Crystal & Symmetry & Case & Theory & Remark & Result & experimental value \\
\hline
rock-salt potassium chloride & #225 & (110) slab, 8.8 Å thick film & PET-OMat-S+D3(BJ) (machine-learned potential) & - & E$_{surf}$ 0.36 J m-2 & KCl (Fm-3m): mean surface energy = 0.11 J/m² (298 K) \\
Nb$_6$BC$_3$ & #5 & neutral v$_{\mathrm{C}}$ center (next to 1 B), 30-atom cell, chemical potentials of the pure elements & r2SCAN+D3(BJ) & - & E$_f$ 1.31 eV & - \\
PbZnSSe & #156 & (11$\bar{2}$0) slab, 3.9 Å thick film & LDA & doubtful: the cells may differ in a second way, such as a distortion that only some of them made, so their differences needn't come from the stated change & mean NN distance 2.374 angstrom; geometric slab thickness excluding atomic radii 2.396 angstrom; min. internuclear distance 2.223 angstrom & - \\
RuCoAl2 & P21 & (001) surface, 9.3 Å film & PET-OMat-S (machine-learned potential) & - & E$_{surf}$ 2.05 J m-2 & - \\
Zr3SnS8 & P-3m1 & sheet, 2 layers & PBE+D3(BJ) & - & theoretical energy band gap 0.00 eV & - \\
SiC & Cm & - & PBEsol & - & enthalpy of mixing ΔH$_{mix}$ with respect to pure C2/m silicon and C2/m carbon -121.2 meV/atom & - \\
ordered Ba$_{0.5}$Ca$_{1.5}$ZnN$_2$ & #38 & C$_{\mathrm{N}}$ center (site 2 of 4), 1 in every 12 substituted & HSE03 & - & theoretical largest spacing between adjacent energy levels near the Fermi level 0.643 eV; theoretical highest occupied to lowest unoccupied eigenvalue gap 0.000 eV; total spin moment per cell 1 Bohr magnetons; maximum site-projected spin moment 0.195 Bohr magnetons & - \\
Ni$_3$Sn & #194 & (0001) slab, 6.4 Å thick film & PBE & - & mean NN distance 2.564 angstrom; geometric slab thickness excluding atomic radii 4.594 angstrom; min. internuclear distance 2.537 angstrom & - \\